Relaxed structures from a DFT study of these cases:
- N on Si's site with added H near the interface of Si4O5N2 on Si(001)
- N on Si's site near the interface of Si4O5N2 on Si(001)

They can include metastable forms and reference structures, such as a clean host or a free molecule. Learned potentials proposed many of the starting structures, and made any amorphous part.

A periodic cell (H7N23O54Si153), relaxed in r2SCAN:
237
Lattice="11.5491 0 0 0 11.5491 0 -0.5436 -0.5228 28.8671" pbc="T T T"
O 10.919 7.283 0.123
O 3.308 11.329 0.323
O 0.404 11.358 0.306
Si 9.31 3.838 0.549
Si 10.309 11.415 0.502
O 5.16 6.032 0.596
Si 4.95 11.251 0.625
Si 2.202 3.572 0.663
Si 4.579 7.541 0.656
Si 5.195 3.291 0.823
Si 9.481 7.443 0.976
Si 2.278 7.602 1.018
Si 1.853 11.362 1.126
Si 9.566 1.792 1.808
O 5.548 8.079 1.852
Si 5.478 5.241 2.04
Si 1.799 5.54 2.029
Si 9.56 9.574 1.955
Si 5.484 1.464 2.134
Si 1.844 1.838 2.241
Si 9.392 5.517 2.21
Si 5.535 9.671 2.295
Si 1.824 9.436 2.389
Si 7.584 1.732 3.263
Si 11.354 1.87 3.415
Si 7.403 5.613 3.409
Si 11.405 5.57 3.43
Si 7.622 9.66 3.39
Si 3.655 5.572 3.512
Si 11.339 9.467 3.521
Si 3.702 1.734 3.641
Si 3.693 9.583 3.756
Si 7.496 3.663 4.736
Si 7.499 7.617 4.704
Si 7.582 -0.054 4.821
Si 11.356 -0.085 4.796
Si 11.351 7.509 4.818
Si 3.698 3.699 4.926
Si 11.373 3.715 4.865
Si 3.697 7.525 4.883
Si 3.644 -0.084 5.073
Si 9.401 7.547 6.142
Si 5.665 -0.1 6.244
Si 9.466 -0.085 6.21
Si 1.74 3.7 6.245
Si 5.645 3.692 6.225
Si 9.407 3.719 6.172
Si 1.73 7.549 6.194
Si 5.641 7.569 6.191
Si 1.662 -0.092 6.27
Si 1.697 9.491 7.544
Si 9.431 9.493 7.519
Si 1.713 1.807 7.634
Si 5.633 1.798 7.62
Si 9.435 1.82 7.591
Si 1.735 5.646 7.589
Si 5.644 5.645 7.567
Si 9.408 5.649 7.552
Si 5.615 9.493 7.563
Si 3.678 1.785 8.937
Si 3.689 5.656 8.927
Si 11.342 5.656 8.937
Si 3.64 9.514 8.876
Si 7.53 9.501 8.93
Si 11.342 9.504 8.912
Si 7.533 1.809 9.001
Si 11.343 1.81 8.975
Si 7.525 5.656 8.971
Si 3.648 -0.146 10.283
Si 7.51 -0.146 10.333
Si 11.348 -0.138 10.315
Si 3.679 3.71 10.284
Si 11.35 3.73 10.315
Si -0.192 7.61 10.287
Si 3.646 7.619 10.266
Si 7.521 7.596 10.316
Si 7.519 3.748 10.352
Si 1.75 3.677 11.639
Si 5.559 7.689 11.635
Si 1.743 -0.142 11.671
Si 5.548 -0.141 11.668
Si 9.434 -0.142 11.698
Si 9.45 3.724 11.701
Si 5.57 3.753 11.692
Si 1.73 7.589 11.665
Si 9.457 7.625 11.667
Si 5.485 5.772 12.945
Si 5.546 1.78 13.013
Si 1.729 5.604 12.96
Si 9.52 5.694 12.982
Si 1.715 1.772 13.055
Si 9.407 1.78 13.055
Si 1.778 9.507 13.071
Si 5.594 9.549 13.131
Si 9.43 9.507 13.107
Si 7.495 5.838 14.104
Si -0.23 1.689 14.419
Si 3.655 1.835 14.411
Si 7.45 1.751 14.392
Si -0.121 5.505 14.405
Si 3.577 5.742 14.394
Si -0.157 9.421 14.416
Si 3.674 9.511 14.527
Si 7.53 9.642 14.539
Si 7.267 3.889 15.292
Si 3.577 3.802 15.732
Si 0.126 7.466 15.695
Si 7.496 7.594 15.671
Si -0.213 -0.24 15.807
Si 3.713 -0.056 15.806
Si 11.234 3.544 15.838
Si 3.397 7.595 15.941
Si 7.606 0.007 16.07
N 1.689 7.592 16.627
Si 9.016 3.86 16.731
Si 5.559 4.471 16.815
Si 9.569 7.118 16.801
Si 1.719 0.178 17.002
H 1.661 1.671 16.951
Si 5.616 6.847 17.003
Si 1.661 4.036 17.087
Si 5.557 -0.019 17.3
N 9.238 5.448 17.355
H 1.496 5.472 17.384
Si 9.667 -0.075 17.496
O 1.373 8.517 17.748
O 8.27 2.783 17.798
O 5.343 10.11 18.161
O 5.995 3.96 18.352
N 5.623 1.341 18.45
O 2.095 3.392 18.529
O 6.189 6.965 18.543
N 9.833 7.575 18.473
O 9.484 10.171 18.453
O 10.213 1.074 18.567
Si 6.863 2.61 18.621
Si 9.624 5.933 18.922
Si 1.819 -0.061 19.331
O 10.991 5.218 19.414
Si 1.74 8.427 19.374
O 3.373 8.627 19.424
Si 9.398 8.89 19.445
Si 4.394 9.9 19.489
N 3.535 -0.141 19.606
Si 4.524 1.274 19.823
Si 7.086 7.041 19.896
N 1.018 1.42 20.01
N 7.792 8.628 19.997
N 1.132 9.976 19.957
Si 10.843 1.269 20.071
O 7.369 2.323 20.124
Si 1.927 2.944 20.064
N 8.41 5.875 20.099
O 1.241 7.05 20.187
N 3.473 2.456 20.646
Si 0.399 5.655 20.649
O 5.386 9.643 20.744
O 7.543 -0.325 20.766
O 10.367 8.988 20.793
O 10.573 -0.056 20.949
O 10.135 2.464 20.91
O 1.335 4.295 20.871
H 6.113 6.837 20.968
Si 6.989 9.722 21.027
Si 7.043 1.157 21.23
Si -0.092 10.156 21.164
N 5.368 1.089 21.365
Si 9.008 5.638 21.694
N 10.768 5.891 21.943
H 2.941 0.423 22.135
Si 3.889 1.539 22.115
O 8.637 4.153 22.217
Si 9.242 2.659 22.269
O 7.992 1.628 22.453
O 8.11 6.703 22.526
O 7.283 9.267 22.57
O 0.618 10.332 22.626
Si 7.227 7.814 23.292
O 5.643 7.412 23.359
O 10.158 2.455 23.575
Si 10.974 6.178 23.648
O 3.952 2.017 23.672
H 1.316 4.796 23.667
O 10.802 7.764 24.005
Si 1.028 10.865 24.133
H 7.065 4.39 24.297
N 0.863 5.473 24.267
O 3.234 8.083 24.33
O 2.523 -0.088 24.399
O 9.661 5.555 24.404
O 0.047 0.526 24.551
Si 4.714 7.504 24.681
Si 3.587 1.018 24.943
Si 10.505 1.649 24.926
N 7.842 7.752 24.892
N 7.116 4.95 25.137
N 0.885 9.469 25.108
Si 8.395 6.084 25.278
Si 10.908 8.744 25.302
O 4.926 0.254 25.434
O 4.605 6.018 25.362
O 9.795 9.906 25.419
Si 2.201 8.488 25.538
O 9.232 0.913 25.607
N 5.384 8.613 25.815
Si 1.349 5.536 25.929
O -0.487 2.741 25.968
Si 7.068 8.827 26.018
N 7.283 10.55 26.023
Si 5.743 5.135 26.148
O 3.038 1.929 26.161
O 1.821 7.058 26.205
Si 8.914 11.006 26.24
O 2.475 4.449 26.354
Si 5.946 -0.088 26.665
O 10.887 7.883 26.665
O 2.963 9.363 26.654
N 5.102 3.667 26.782
N 8.873 6.14 26.907
Si 3.405 3.287 27.008
N 0.006 5.234 26.971
Si 4.461 9.095 27.17
O 6.499 1.294 27.312
Si -0.384 3.596 27.329
O 6.301 6.023 27.399
Si 10.462 6.491 27.387
O 7.471 8.369 27.53
O 9.239 10.996 27.833
Si 6.08 2.752 27.926
Si 7.638 6.781 27.921
N 5.107 10.531 27.885
O 0.719 2.835 28.22
O 4.393 7.885 28.222
O 9.875 3.573 28.271
O 7.425 3.454 28.484
H 1.211 7.322 28.53
N 3.191 3.009 28.728

A periodic cell (H7N23O54Si153, charge +1, net moment 1 μB), relaxed in r2SCAN:
237
Lattice="11.5491 0 0 0 11.5491 0 -0.5436 -0.5228 28.8671" pbc="T T T"
O 10.912 7.295 0.138
O 0.403 11.348 0.314
O 3.311 11.322 0.34
Si 10.307 11.415 0.501
Si 2.192 3.564 0.65
Si 9.301 3.844 0.554
O 5.158 6.027 0.6
Si 4.956 11.259 0.622
Si 4.587 7.541 0.655
Si 5.184 3.285 0.816
Si 9.474 7.448 0.986
Si 2.287 7.587 1.023
Si 1.853 11.351 1.13
Si 9.572 1.791 1.812
O 5.573 8.077 1.839
Si 5.481 5.231 2.037
Si 1.81 5.524 2.038
Si 9.563 9.573 1.966
Si 5.495 1.464 2.136
Si 1.849 1.831 2.24
Si 9.395 5.516 2.22
Si 5.552 9.666 2.289
Si 1.833 9.42 2.392
Si 7.596 1.718 3.268
Si 11.364 1.857 3.415
Si 7.407 5.593 3.417
Si 11.415 5.553 3.431
Si 7.631 9.649 3.402
Si 3.669 5.55 3.52
Si 11.35 9.451 3.52
Si 3.712 1.72 3.638
Si 3.708 9.563 3.749
Si 7.517 3.642 4.748
Si 7.516 7.599 4.71
Si 7.599 -0.067 4.833
Si 11.375 7.492 4.817
Si 11.38 11.445 4.792
Si 3.725 3.675 4.936
Si 11.397 3.697 4.869
Si 3.722 7.506 4.885
Si 3.665 11.443 5.067
Si 9.427 7.525 6.139
Si 9.497 -0.11 6.206
Si 1.766 3.673 6.249
Si 5.674 3.656 6.245
Si 9.437 3.692 6.176
Si 1.755 7.526 6.191
Si 5.663 7.545 6.198
Si 5.679 11.424 6.249
Si 1.685 11.429 6.265
Si 9.449 5.625 7.547
Si 1.732 9.464 7.542
Si 9.474 9.468 7.516
Si 1.751 1.772 7.631
Si 5.661 1.755 7.647
Si 9.489 1.786 7.592
Si 1.771 5.622 7.587
Si 5.675 5.616 7.574
Si 5.644 9.469 7.57
Si -0.168 5.63 8.935
Si 3.72 5.626 8.932
Si -0.166 9.474 8.915
Si 3.669 9.484 8.88
Si 7.573 9.473 8.921
Si 3.695 1.749 8.961
Si 7.594 1.733 8.993
Si -0.153 1.768 8.985
Si 7.572 5.625 8.963
Si -0.131 -0.18 10.332
Si -0.145 3.7 10.308
Si 3.689 3.686 10.3
Si 7.566 3.683 10.296
Si -0.141 7.579 10.289
Si 3.686 7.588 10.267
Si 7.585 7.573 10.302
Si 3.688 11.358 10.305
Si 7.612 11.337 10.366
Si 5.619 -0.166 11.648
Si 9.484 3.618 11.646
Si 5.629 3.678 11.627
Si 5.619 7.662 11.605
Si 1.792 -0.186 11.718
Si 1.764 3.686 11.691
Si 1.775 7.567 11.677
Si 9.513 7.592 11.671
Si 9.551 11.293 11.764
Si 5.572 5.695 12.832
Si 9.523 5.605 12.88
Si 5.593 1.746 13
Si 9.462 1.71 13.049
Si 1.73 5.639 13.04
Si 1.753 1.754 13.069
Si 1.854 9.445 13.124
Si 5.739 9.521 13.094
Si 9.647 9.38 13.235
Si 7.536 5.747 14.042
Si 3.72 5.689 14.306
Si -0.188 1.628 14.43
Si 7.499 1.686 14.374
Si 3.7 1.841 14.407
Si -0.234 5.404 14.353
Si 3.806 9.553 14.478
Si 7.657 9.608 14.536
Si 0.083 9.193 14.678
Si 7.307 3.819 15.264
Si 7.701 7.523 15.568
Si 3.61 3.818 15.729
Si 4.09 7.558 15.667
Si 3.751 -0.044 15.803
Si 11.206 3.518 15.815
Si -0.16 11.25 15.831
Si 7.644 -0.031 16.072
Si 0.421 7.44 16.55
Si 9.014 3.805 16.751
Si 5.621 4.429 16.791
Si 9.636 6.996 16.829
H 1.74 1.738 16.946
Si 1.601 4.292 16.947
N 1.458 6.052 16.929
Si 5.925 6.765 16.931
Si 1.752 0.241 16.998
Si 5.575 -0.025 17.296
N 9.206 5.373 17.413
Si 9.684 -0.094 17.496
H 2.234 6.426 17.478
O 8.266 2.715 17.787
O 0.961 8.405 17.822
O 5.296 10.116 18.145
O 6.027 3.95 18.338
N 5.619 1.34 18.428
O 10.199 1.076 18.55
O 1.943 3.768 18.47
O 6.268 6.966 18.508
N 9.701 7.547 18.504
O 9.439 10.163 18.45
Si 6.865 2.584 18.621
Si 9.55 5.905 18.98
O 3.189 8.729 19.243
Si 1.782 0.034 19.326
O 10.954 5.259 19.45
Si 1.547 8.53 19.352
Si 4.295 9.924 19.438
Si 9.329 8.9 19.464
N 3.496 -0.086 19.589
Si 4.489 1.322 19.783
N 0.987 1.566 19.916
Si 7.063 7.039 19.925
Si 10.814 1.36 20.049
Si 1.89 3.107 19.966
N 7.735 8.636 20.041
N 1.06 10.103 19.972
O 7.348 2.317 20.128
N 8.352 5.851 20.157
O 1.144 7.157 20.237
N 3.442 2.562 20.521
Si 0.352 5.731 20.682
O 5.271 9.604 20.699
O 7.418 -0.326 20.779
O 10.318 9.069 20.788
O 10.075 2.543 20.88
O 1.326 4.395 20.888
H 6.029 6.835 20.938
O 10.552 0.062 20.974
Si 6.872 9.717 21.036
Si 6.975 1.173 21.244
Si -0.156 10.249 21.181
N 5.291 1.164 21.346
Si 8.966 5.644 21.752
N 10.72 5.921 21.975
H 2.778 0.619 22.064
Si 3.808 1.662 22.056
Si 9.202 2.668 22.269
O 8.591 4.162 22.278
O 7.952 1.63 22.449
O 8.06 6.732 22.539
O 7.158 9.28 22.583
O 0.549 10.382 22.646
Si 7.167 7.828 23.312
O 5.598 7.385 23.378
O 3.915 2.074 23.633
O 10.143 2.429 23.55
H 1.272 4.797 23.683
Si 10.949 6.203 23.675
O 10.785 7.785 24.034
Si 1.009 10.899 24.143
H 7.047 4.408 24.321
N 0.841 5.492 24.279
O 3.205 8.098 24.341
O 2.518 -0.062 24.352
O 9.629 5.578 24.415
O 0.051 0.56 24.606
Si 4.678 7.511 24.701
Si 3.573 1.056 24.902
Si 10.483 1.671 24.932
N 7.809 7.776 24.902
N 0.87 9.5 25.115
N 7.091 4.978 25.155
Si 8.369 6.112 25.292
Si 10.894 8.775 25.322
O 4.913 0.297 25.408
O 4.57 6.036 25.403
O 9.775 9.931 25.424
Si 2.178 8.512 25.547
O 9.211 0.936 25.617
N 5.359 8.633 25.818
Si 1.333 5.558 25.939
O 11.018 2.79 25.957
Si 7.042 8.849 26.029
N 7.263 10.57 26.024
O 3.021 1.956 26.129
Si 5.722 5.156 26.168
O 1.796 7.082 26.215
Si 8.893 11.027 26.245
O 2.457 4.471 26.373
Si 5.923 -0.062 26.645
O 10.874 7.921 26.692
O 2.939 9.384 26.666
N 5.088 3.681 26.79
N 8.859 6.173 26.918
Si 3.391 3.297 26.999
N -0.011 5.261 26.982
Si 4.439 9.115 27.172
O 6.488 1.311 27.301
Si -0.404 3.622 27.329
O 6.287 6.038 27.422
Si 10.45 6.52 27.398
O 7.442 8.392 27.544
O 9.227 11.007 27.84
Si 6.069 2.762 27.924
Si 7.622 6.806 27.933
N 5.089 10.556 27.874
O 0.701 2.848 28.211
O 4.377 7.906 28.229
O 9.864 3.593 28.283
O 7.413 3.457 28.498
H 1.212 7.301 28.538
N 3.18 2.995 28.721

A periodic cell (H7N23O54Si153, charge -1, net moment 1 μB), relaxed in r2SCAN:
237
Lattice="11.5491 0 0 0 11.5491 0 -0.5436 -0.5228 28.8671" pbc="T T T"
O 10.92 7.29 0.122
O 0.413 11.347 0.302
O 3.318 11.319 0.328
Si 9.311 3.837 0.548
Si 10.317 11.41 0.504
O 5.163 6.027 0.592
Si 4.962 11.256 0.623
Si 2.198 3.566 0.653
Si 4.591 7.54 0.65
Si 5.187 3.286 0.817
Si 9.487 7.446 0.981
Si 2.294 7.587 1.024
Si 1.862 11.351 1.127
Si 9.583 1.788 1.809
O 5.586 8.077 1.824
Si 5.489 5.232 2.034
Si 1.82 5.524 2.035
Si 9.579 9.569 1.965
Si 5.502 1.462 2.13
Si 1.86 1.829 2.236
Si 9.408 5.512 2.211
Si 5.563 9.665 2.284
Si 1.844 9.423 2.388
Si 7.605 1.717 3.266
Si 11.376 1.853 3.416
Si 7.419 5.591 3.412
Si 11.426 5.552 3.43
Si 7.643 9.645 3.398
Si 3.68 5.552 3.519
Si 11.365 9.447 3.522
Si 3.721 1.718 3.639
Si 3.722 9.562 3.746
Si 7.528 3.642 4.747
Si 7.528 7.596 4.71
Si 7.612 -0.071 4.829
Si 11.386 7.489 4.819
Si 11.394 11.442 4.792
Si 3.737 3.675 4.935
Si 11.41 3.696 4.867
Si 3.732 7.507 4.885
Si 3.678 11.442 5.066
Si 9.441 7.522 6.144
Si 9.511 -0.113 6.204
Si 5.684 3.656 6.246
Si 9.451 3.693 6.176
Si 1.768 7.523 6.196
Si 5.675 7.543 6.2
Si 5.693 11.421 6.248
Si 1.778 3.673 6.252
Si 1.701 11.426 6.267
Si 1.743 9.463 7.548
Si 9.486 9.467 7.519
Si 1.764 1.77 7.634
Si 5.678 1.753 7.644
Si 9.504 1.786 7.587
Si 1.782 5.62 7.594
Si 5.689 5.617 7.579
Si 9.46 5.623 7.554
Si 5.657 9.468 7.572
Si -0.156 5.627 8.947
Si 3.733 5.624 8.94
Si -0.153 9.469 8.923
Si 3.683 9.481 8.888
Si 7.588 9.47 8.925
Si 3.713 1.746 8.96
Si 7.612 1.744 8.989
Si -0.141 1.768 8.988
Si 7.583 5.624 8.972
Si -0.122 -0.182 10.338
Si -0.133 3.692 10.318
Si 3.709 3.678 10.302
Si 7.592 3.684 10.31
Si -0.129 7.578 10.306
Si 3.694 7.586 10.282
Si 7.598 7.574 10.312
Si 3.697 11.358 10.312
Si 7.623 11.351 10.354
Si 5.639 -0.165 11.642
Si 5.651 3.688 11.634
Si 5.634 7.655 11.615
Si 1.8 -0.201 11.733
Si 1.788 3.684 11.689
Si 9.503 3.655 11.672
Si 1.787 7.548 11.699
Si 9.523 7.579 11.688
Si 9.551 11.301 11.763
Si 9.601 5.616 12.941
Si 5.583 5.696 12.86
Si 5.603 1.748 12.998
Si 9.472 1.721 13.044
Si 1.756 1.751 13.069
Si 1.726 5.604 13.051
Si 5.727 9.533 13.089
Si 1.838 9.433 13.15
Si 9.638 9.39 13.231
Si 7.575 5.765 14.041
Si 3.721 5.691 14.305
Si -0.19 1.657 14.437
Si 7.509 1.698 14.371
Si 3.709 1.838 14.404
Si -0.166 5.626 14.487
Si 3.819 9.513 14.474
Si 7.647 9.599 14.53
Si 0.044 9.188 14.699
Si 7.324 3.834 15.259
Si 7.707 7.527 15.597
Si 3.622 3.815 15.727
Si 4.002 7.54 15.732
Si -0.174 -0.285 15.816
Si 3.751 -0.065 15.779
Si 11.223 3.572 15.768
Si 7.639 -0.032 16.061
Si 0.374 7.332 16.413
Si 9.04 3.836 16.733
Si 5.632 4.443 16.774
Si 9.662 7.069 16.847
H 1.765 1.736 16.936
Si 1.608 4.267 16.939
Si 5.905 6.785 16.909
Si 1.751 0.24 16.967
N 1.426 5.999 17.005
Si 5.568 -0.025 17.28
N 9.194 5.41 17.395
Si 9.676 -0.099 17.492
H 2.12 6.388 17.637
O 0.969 8.367 17.735
O 8.281 2.744 17.786
O 5.294 10.124 18.153
O 6.026 3.955 18.332
N 5.618 1.343 18.422
O 1.96 3.727 18.464
O 6.22 6.97 18.511
N 9.679 7.552 18.549
O 9.415 10.17 18.469
O 10.18 1.066 18.565
Si 6.872 2.595 18.6
Si 9.518 5.907 18.965
O 3.167 8.734 19.235
Si 1.766 0.028 19.287
Si 1.514 8.517 19.256
Si 4.273 9.923 19.426
O 10.904 5.226 19.456
Si 9.308 8.904 19.479
N 3.48 -0.083 19.586
Si 4.482 1.321 19.765
N 0.979 1.556 19.914
Si 7.035 7.036 19.907
N 1.026 10.094 19.917
Si 10.809 1.353 20.048
Si 1.88 3.096 19.956
O 7.349 2.311 20.114
N 7.71 8.633 20.053
N 8.316 5.837 20.15
O 1.113 7.152 20.19
N 3.432 2.556 20.527
Si 0.333 5.73 20.642
O 5.242 9.608 20.702
O 7.407 -0.334 20.789
O 10.289 9.081 20.816
O 10.074 2.54 20.886
O 1.312 4.395 20.871
H 6.019 6.835 20.943
O 10.559 0.068 20.998
Si 6.843 9.714 21.032
Si 6.969 1.173 21.227
Si -0.154 10.243 21.155
N 5.287 1.162 21.337
Si 8.953 5.64 21.727
Si 3.802 1.653 22.041
N 10.709 5.921 21.959
H 2.781 0.603 22.067
Si 9.192 2.666 22.261
O 8.589 4.163 22.283
O 7.939 1.633 22.441
O 8.064 6.721 22.55
O 7.129 9.277 22.588
O 0.579 10.365 22.62
Si 7.163 7.822 23.301
O 5.596 7.364 23.38
O 3.91 2.068 23.624
O 10.124 2.426 23.554
H 1.334 4.883 23.631
Si 10.942 6.202 23.651
O 10.772 7.786 24.014
Si 1.015 10.886 24.116
H 7.047 4.415 24.309
N 0.837 5.495 24.265
O 3.206 8.088 24.337
O 2.519 -0.069 24.356
O 9.641 5.577 24.424
O 0.045 0.543 24.576
Si 4.679 7.504 24.7
Si 3.575 1.053 24.891
Si 10.487 1.659 24.92
N 7.805 7.775 24.895
N 7.094 4.976 25.149
N 0.87 9.491 25.099
Si 8.371 6.114 25.282
Si 10.893 8.767 25.304
O 4.916 0.294 25.401
O 4.571 6.032 25.409
O 9.776 9.923 25.422
Si 2.176 8.504 25.541
O 9.221 0.928 25.623
N 5.358 8.633 25.812
O 11.041 2.767 25.949
Si 1.332 5.551 25.923
Si 7.04 8.847 26.022
N 7.265 10.567 26.02
O 3.028 1.952 26.124
Si 5.728 5.152 26.167
O 1.803 7.073 26.211
Si 8.897 11.019 26.247
O 2.458 4.464 26.357
Si 5.923 -0.065 26.64
O 10.881 7.909 26.671
O 2.937 9.38 26.657
N 5.092 3.678 26.785
N 8.858 6.174 26.91
Si 3.393 3.294 26.995
N -0.012 5.25 26.963
Si 4.437 9.114 27.167
O 6.488 1.309 27.294
Si -0.398 3.61 27.317
O 6.293 6.034 27.419
Si 10.452 6.512 27.383
O 7.441 8.39 27.538
O 9.23 10.993 27.84
Si 6.07 2.759 27.925
Si 7.627 6.805 27.932
N 5.089 10.553 27.866
O 0.706 2.85 28.211
O 4.375 7.899 28.216
O 9.86 3.579 28.255
O 7.417 3.451 28.495
H 1.222 7.295 28.536
N 3.184 2.997 28.714

A periodic cell (H7N23O54Si153), relaxed in r2SCAN:
237
Lattice="11.5491 0 0 0 11.5491 0 -0.5436 -0.5228 28.8671" pbc="T T T"
O 10.917 7.29 0.127
O 0.409 11.347 0.308
O 3.315 11.319 0.333
Si 9.307 3.837 0.548
Si 10.314 11.41 0.505
O 5.161 6.026 0.597
Si 4.959 11.255 0.624
Si 2.194 3.566 0.657
Si 4.589 7.539 0.654
Si 5.182 3.284 0.819
Si 9.483 7.445 0.983
Si 2.291 7.586 1.027
Si 1.859 11.35 1.13
Si 9.579 1.787 1.81
O 5.578 8.075 1.835
Si 5.485 5.23 2.037
Si 1.816 5.524 2.04
Si 9.575 9.569 1.966
Si 5.497 1.461 2.134
Si 1.856 1.828 2.24
Si 9.405 5.511 2.212
Si 5.559 9.665 2.286
Si 1.841 9.422 2.392
Si 7.601 1.716 3.267
Si 11.37 1.853 3.417
Si 7.416 5.59 3.413
Si 11.42 5.551 3.434
Si 7.639 9.644 3.399
Si 3.676 5.552 3.523
Si 11.36 9.447 3.524
Si 3.717 1.718 3.642
Si 3.718 9.563 3.75
Si 7.523 3.64 4.748
Si 7.523 7.595 4.709
Si 7.607 -0.071 4.83
Si 11.38 7.489 4.82
Si 11.387 11.442 4.794
Si 3.731 3.675 4.938
Si 11.402 3.694 4.87
Si 3.728 7.507 4.886
Si 3.673 11.443 5.071
Si 9.434 7.522 6.143
Si 9.504 -0.113 6.207
Si 5.679 3.656 6.247
Si 9.442 3.689 6.181
Si 1.762 7.524 6.195
Si 5.671 7.544 6.2
Si 1.771 3.673 6.252
Si 1.694 11.427 6.268
Si 5.691 11.423 6.251
Si 1.735 9.462 7.546
Si 9.48 9.466 7.52
Si 1.755 1.771 7.635
Si 5.673 1.754 7.649
Si 9.493 1.781 7.596
Si 1.774 5.621 7.592
Si 5.684 5.617 7.578
Si 9.454 5.622 7.553
Si 5.653 9.468 7.573
Si -0.162 5.627 8.944
Si 3.726 5.623 8.935
Si -0.161 9.469 8.923
Si 3.675 9.482 8.882
Si 7.582 9.471 8.928
Si 3.705 1.745 8.958
Si 7.601 1.74 9.006
Si -0.15 1.768 8.99
Si 7.577 5.624 8.971
Si -0.136 -0.182 10.337
Si -0.138 3.696 10.316
Si 3.703 3.678 10.296
Si 7.595 3.691 10.317
Si -0.139 7.577 10.302
Si 3.685 7.588 10.272
Si 7.597 7.572 10.312
Si 3.682 11.357 10.308
Si 7.609 11.338 10.372
Si 5.643 3.673 11.625
Si 5.623 7.657 11.605
Si 1.786 -0.194 11.726
Si 5.61 -0.174 11.652
Si 1.784 3.679 11.684
Si 9.507 3.66 11.683
Si 1.781 7.552 11.689
Si 9.518 7.584 11.693
Si 9.544 11.307 11.77
Si 5.614 5.691 12.832
Si 5.603 1.741 13
Si 1.732 5.609 13.034
Si 9.618 5.626 12.955
Si 9.472 1.727 13.051
Si 1.749 1.751 13.069
Si 1.81 9.436 13.136
Si 5.715 9.51 13.102
Si 9.627 9.394 13.233
Si 7.58 5.758 14.043
Si 3.737 5.658 14.278
Si -0.189 1.665 14.445
Si 7.507 1.697 14.374
Si 3.705 1.825 14.394
Si -0.141 5.619 14.5
Si 3.767 9.534 14.488
Si 7.633 9.612 14.536
Si 0.031 9.209 14.7
Si 7.324 3.831 15.266
Si 7.672 7.533 15.577
Si 3.626 3.797 15.717
Si 4.067 7.517 15.655
Si -0.177 -0.272 15.824
Si 3.747 -0.053 15.799
Si 11.229 3.578 15.784
Si 7.638 -0.026 16.07
Si 0.382 7.346 16.393
Si 9.039 3.837 16.745
Si 5.624 4.416 16.785
H 1.757 1.753 16.936
Si 1.628 4.285 16.938
Si 5.896 6.75 16.938
Si 9.633 7.073 16.858
Si 1.744 0.256 16.976
N 1.504 6.04 16.962
Si 5.572 -0.025 17.289
N 9.19 5.415 17.4
Si 9.676 -0.094 17.503
H 2.087 6.395 17.715
O 0.95 8.371 17.727
O 8.281 2.745 17.791
O 5.293 10.118 18.145
O 6.025 3.946 18.34
N 5.621 1.34 18.426
O 1.976 3.76 18.465
O 6.252 6.97 18.51
N 9.686 7.556 18.548
O 9.414 10.17 18.469
O 10.182 1.073 18.567
Si 6.876 2.587 18.612
Si 9.527 5.908 18.973
O 3.161 8.737 19.203
Si 1.769 0.037 19.295
Si 1.507 8.527 19.252
O 10.922 5.237 19.444
Si 4.272 9.922 19.422
Si 9.311 8.91 19.487
N 3.483 -0.082 19.581
Si 4.485 1.322 19.774
N 0.983 1.57 19.907
Si 7.049 7.034 19.926
N 1.028 10.101 19.914
Si 1.89 3.108 19.957
Si 10.813 1.363 20.053
O 7.354 2.306 20.122
N 7.715 8.633 20.057
N 8.328 5.837 20.155
O 1.117 7.157 20.178
N 3.439 2.561 20.524
Si 0.338 5.735 20.65
O 5.241 9.6 20.692
O 7.403 -0.336 20.788
O 10.298 9.085 20.813
O 10.075 2.546 20.889
O 1.319 4.403 20.87
H 6.014 6.828 20.939
O 10.567 0.072 20.995
Si 6.84 9.713 21.038
Si 6.97 1.169 21.238
Si -0.148 10.248 21.162
N 5.287 1.162 21.341
Si 8.956 5.641 21.741
Si 3.804 1.658 22.049
N 10.713 5.924 21.96
H 2.776 0.613 22.064
Si 9.195 2.668 22.27
O 8.586 4.163 22.284
O 7.945 1.629 22.446
O 8.058 6.731 22.539
O 7.123 9.278 22.59
O 0.587 10.367 22.619
Si 7.159 7.823 23.308
O 5.593 7.364 23.381
O 3.913 2.071 23.629
O 10.129 2.431 23.557
H 1.299 4.836 23.652
Si 10.945 6.204 23.658
O 10.779 7.787 24.02
Si 1.018 10.888 24.122
H 7.044 4.409 24.317
N 0.837 5.493 24.268
O 3.205 8.091 24.339
O 2.522 -0.067 24.353
O 9.632 5.58 24.413
O 0.045 0.544 24.571
Si 4.677 7.503 24.704
Si 3.575 1.054 24.898
Si 10.49 1.66 24.925
N 7.805 7.775 24.897
N 0.871 9.494 25.103
N 7.091 4.976 25.152
Si 8.368 6.113 25.286
Si 10.894 8.77 25.31
O 4.917 0.296 25.404
O 4.568 6.031 25.411
O 9.775 9.924 25.422
Si 2.176 8.505 25.544
O 9.223 0.929 25.624
N 5.357 8.632 25.815
Si 1.33 5.55 25.928
O 11.047 2.768 25.951
Si 7.04 8.847 26.025
N 7.265 10.568 26.022
O 3.024 1.952 26.128
Si 5.724 5.152 26.171
O 1.797 7.074 26.211
Si 8.896 11.02 26.248
O 2.454 4.463 26.362
Si 5.924 -0.064 26.644
O 10.879 7.912 26.677
O 2.936 9.378 26.662
N 5.089 3.677 26.79
N 8.858 6.173 26.911
Si 3.39 3.294 26.999
N -0.014 5.25 26.968
Si 4.437 9.113 27.17
O 6.489 1.309 27.3
Si -0.401 3.61 27.321
O 6.291 6.035 27.422
Si 10.451 6.513 27.388
O 7.442 8.39 27.54
O 9.23 10.994 27.841
Si 6.067 2.759 27.928
Si 7.626 6.805 27.933
N 5.088 10.553 27.87
O 0.697 2.85 28.221
O 4.378 7.901 28.224
O 9.85 3.575 28.251
O 7.408 3.454 28.505
H 1.217 7.295 28.54
N 3.179 2.996 28.719
